First-principles data

[GGA-PBE] ordered Ta0.5Nb0.5P (space group No. 25), biaxial ε_∥ = -3%, (001) plane (remark: doubtful): density of states within about 0.2 eV of the Fermi level = 0.127 states/eV per atom
[LDA] gold indium telluride (AuInTe2) (space group No. 156): volume = 32 Å³/atom
[GGA-PBEsol] scandium indium aluminum oxide (ScInAl2O6) (space group No. 164): lattice constant a = 3.240 Å, lattice constant c = 11.70 Å, density = 4.836 g/cm³, mean distance to the nearest neighbour = 1.925 Å, shortest distance from In to its first shell of neighbours = 2.171 Å, longest distance from In to its first shell of neighbours = 2.171 Å
[PBE+U] MgSb2VO6 (space group No. 146): formation energy = -2.2 eV/atom
[GGA-PBE] HfGeO4 (space group P2/c) (remark: doubtful: it includes the strain energy of another functional's geometry): formation energy = -2.5 eV/atom
[MACE-MPA-0+D3(BJ) (machine-learned potential)] magnesium mercury zinc telluride (MgHgZnTe3) (space group No. 8): formation energy = -0.4 eV/atom
[GGA-PBEsol] scandium ruthenium iron oxide (ScRuFe2O6) (space group No. 146), strained +1.5% in shear between [0001] and [11-20] (remark: doubtful): density of states within about 0.2 eV of the Fermi level = 0.395 states/eV per atom, spin polarisation near the Fermi level = -66.60 %
[GGA-PBEsol] SnSi7C4Ge4 (space group P3m1): lattice constant a = 3.529 Å, lattice constant c = 23.70 Å, density = 4.246 g/cm³, mean distance to the nearest neighbour = 2.067 Å